Calculations on the reaction O-H* + MoCp2H2 → O-MoH2(C5H5)* + CpH (MoCp2H2 = bis(cyclopentadienyl)dihydridomolybdenum) at a full inhibitor layer of aniline (bound by aniline + OH* → C6H6N* + H2O; 4.5 per nm²) on amorphous Al₂O₃ with 7.2 OH/nm² (1.11 nm² surface unit cell) with HSE06-D3(BJ)//r2SCAN+rVV10 (remark: not checked against measurements; from a constrained structure, not a true saddle; one patch of a glass that a learned potential made; the slab has a lower form) yield a TS energy relative to separated reactants of 7.13 eV, a surface reaction barrier starting from the adsorbed state of 7.67 eV and a change in transition-state energy on inhibition, inhibited minus uninhibited, most favourable site on each surface of 6.48 eV. With PW6B95-D3(BJ)//ωB97X-D3(BJ), we obtain for the gas-phase reaction CH3CH2OH + Si(CH3)(OSiH3)3 → CH4 + Si(OSiH3)3(OCH2CH3) (second reactant: a molecular model of a methyl; surface modeled: a low-k organosilicate) (remark: not checked against measurements) an enthalpy barrier at 298 K with respect to the free reactants on the singlet potential energy surface of 160.7 kJ mol⁻¹.